DFT (r2SCAN) run on Cs3GdSb2O6 in P-3m1, at 600 K finished: frequency ω at which the normalized cumulative κL reaches 50% = 34 cm^-1, frequency ω at which the normalized cumulative κL reaches 90% = 139 cm^-1